With LDA, we obtain for a 5-layer stack of WS2 in AbA BcB CbC BcB CbC stacking (stacking listed bottom to top, anions in uppercase) (remark: not checked against measurements; the LDA lacks long-range dispersion) a binding energy per pair of adjacent layers of 12.53 meV/Å².
Calculations on a Zn atom (bonded to 3 O; to 4 O without the defect; 2.18 Å from the defect) at an O vacancy (charge 0; the missing O was bonded to 2 Ga and 1 Zn; nearest metals Ga at 1.4 Å, Ga at 1.6 Å, Zn at 2.2 Å, Ga at 3.3 Å and In at 3.3 Å) in amorphous InGaZnO4 with a low mass density of 5.24 g cm⁻³ with r2SCAN (remark: such values missed their lab check; a learned potential made the glass) yield a C_Q(⁶⁷Zn) of 45.9 MHz and a η (EFG) of 0.67.
With r2SCAN+rVV10+SOC, we obtain for Sn-for-Si substitution in a freestanding monolayer of WSi2N4 (remark: such values missed their lab check) an acceptor level (-1/0) above E_v of 0.55 eV, an acceptor level (-1/0) below E_c of 1.67 eV and an absolute (0/-1) transition level (vacuum level = 0) of -4.66 eV.
With r2SCAN, we obtain for interstitial O in amorphous In2O3 (at a site where it rests at charge 0 as a peroxide ion, with O bonded to In at 2.17 Å, In at 2.46 Å, In at 2.46 Å, and O bonded to In at 2.12 Å, In at 2.22 Å, Fermi level at the conduction band minimum, against ½O2) (remark: a learned potential made the glass; not checked against measurements, and a related check on crystals missed; one site in one model; includes a lasting rearrangement of the glass) a defect formation energy E^f[X^q] for q = 0 of 0.77 eV and a defect formation energy E^f[X^q] for q = -2 of 0.05 eV.
Calculations on the gas-phase dissociative ionization e⁻ + PH2(NHMe) → PH(NHMe)⁺ + H + 2 e⁻ with B2GP-PLYP-D3(BJ)//ωB97X-D3(BJ) (remark: not checked against measurements) yield a 0 K thermochemical threshold energy of 10.03 eV.
Calculations on the gas-phase dissociative electron attachment e⁻ + Ga(OEt)3 → Ga(OEt)2 + OEt⁻ with B2GP-PLYP-D3(BJ)//ωB97X-D3(BJ) (remark: not checked against measurements) yield a 0 K thermochemical threshold energy of 2.22 eV.
Calculations on tungsten atom replacing hafnium in a free-standing 1T-HfS2 monolayer with r2SCAN+rVV10 (remark: such values missed their lab check) yield a double donor level (+1/+2) above E_v of 0.02 eV, a double donor level (+1/+2) below E_c of 1.60 eV, an absolute (+2/+1) transition level (vacuum level = 0) of -6.69 eV, a donor level (0/+1) above E_v of 0.55 eV, a donor level (0/+1) below E_c of 1.08 eV and an absolute (+1/0) transition level (vacuum level = 0) of -6.16 eV.
Calculations on antipolar orthorhombic (Pbca) Hf0.5Zr0.5O2 with Gd on 6.25% of the cation sites, Ti on 3.12% of the cation sites and compensating vacancies on 1.56% of the O sites (stress-free, one quasi-random Zr15Hf14Gd2TiO63 cell) with HSE06 on r2SCAN+rVV10 geometries (remark: not checked against measurements) yield a total energy relative to the ferroelectric orthorhombic phase (Pca21) of -3.8 meV per formula unit.
Calculations on a free-standing 0.47 nm thick (10-10) film of Os [P63/mmc] (4 atomic layers, both faces Os-terminated and cut 0.79 Å above the next layer, 300 K, current along [0001]) with PBEsol on rescaled r2SCAN geometries (remark: not checked against measurements) yield a G_ball/W (ΔE_F = -0.2 eV) of 9.82 G₀/nm, a G_ball/W (ΔE_F = -0.1 eV) of 9.32 G₀/nm, a G_ball/W (ΔE_F = +0.1 eV) of 10.3 G₀/nm and a G_ball/W (ΔE_F = +0.2 eV) of 9.60 G₀/nm.
Calculations on monoclinic (P21/c) HfO2 where La occupies 3.12% of the cation sites and F occupies 1.56% of the anion sites (σ = 0, single SQS configuration, Hf31LaO63F) with r2SCAN (remark: not checked against measurements) yield a calculated E_g (counting any defect levels) of 4.6 eV.
Calculations on the 180° (010) wall between ferroelectric domains of Pca21 orthorhombic HfO2 (unflipped tetragonal pattern, half-cell-shifted polar layers, under 0% (a) and -3% (b) strain orthogonal to the polar axis) with r2SCAN (remark: not checked against measurements) yield a σ_DW of 470.7 mJ/m², an E_b for whole-wall migration by one step, oxygen staying within its cation tetrahedron of 62.0 mJ/m² and a cross-wall polarization change (O staying in its cation tetrahedron) of 114.9 μC/cm2.
Calculations on aqueous-phase scission of the gallium–phosphorus bond in GaCl2(H2O)-PH2 (a molecular model for GaP) by HF (extra explicit waters: 3, etchant: 1 M, path: new group binds to the metal first) with LC-ωPBE-D3(BJ)/SMD//B3LYP-D4 (remark: this method missed its lab check; the change with temperature is unreliable; the metal has fewer neighbors than in many solids, so may react far more easily than its film; the metal may hold too few waters; ωB97M-V's barriers on metals are below measured ones) yield a lg(k/s⁻¹) per bond from Eyring theory at 80 °C and c(etchant) = 1 mol/L of 6.6.
With r2SCAN ΔSCF, we obtain for a Cd_Ga center in monoclinic gallium oxide (charge -1, on the Ga site with 6 O at 1.94 to 2.07 Å, atom: Ga with 6 O at 1.90 to 2.08 Å, 3.1 Å from the defect) (remark: such values missed their lab check, which had only other elements) a Ga 2p binding energy shift with respect to the corresponding site in the pristine bulk of -0.51 eV, a Ga 2p binding energy minus its site-averaged value in the defect-free lattice of -0.56 eV, a Ga 2p initial-state CLS vs. the equivalent site in defect-free bulk of -0.51 eV and a final-state contribution to the Ga 2p core-level shift relative to the same site in the perfect crystal of 0.00 eV.
With HISS, we obtain for Cl_O in amorphous In-Ga oxide (In:Ga = 1:1) (on O site, pre-defect bond distances 2.02 Å to Ga and 2.09/2.17/2.33 Å to In) (remark: a learned potential made the glass; not checked against measurements; one site in one model; the ion has left its site, so it's more like an interstitial near a neutral vacancy) a transition level (-1/+1) below E_c of 0.24 eV.
With r2SCAN with semicore states, we obtain for an In atom (bonded to 5 O at 2.01 to 2.31 Å) in a-InGaZnO (In:Ga:Zn = 2:2:1) (melt-quench model no. 4, without defects) (remark: such values missed their lab check, which had only other elements; a learned potential made the glass) a quadrupole coupling constant C_Q of ¹¹⁵In of -377 MHz.
With ωB97M-V//ωB97X-D3(BJ), we obtain for the gas-phase ligand exchange Ti(N(CH3)2)4 + SiH2Cl2 → Ti(N(CH3)2)3Cl + SiH2ClN(CH3)2 an Eckart tunnelling factor κ at 100 °C for the highest TS of 1, an Eckart tunnelling factor κ at 200 °C for the highest TS of 1, an Eckart tunnelling factor κ at 300 °C for the highest TS of 1 and an Eckart tunnelling factor κ at 400 °C for the highest TS of 1.